Simulation summary

hydrogen-terminated Si(001)-2×1 surface with an in-plane strain of −3.0%, neutral S atom on Si's site, 2.22 nm² supercell; r2SCAN+rVV10 (remark: this method missed its lab check; a carrier lies partly on the slab's underside; a state is metallic, and so sensitive to the k-mesh); segregation energy from the ninth atomic layer to the top atomic layer, with that site's H gone to the gas as ½ H2 (negative if favourable): -1.24 eV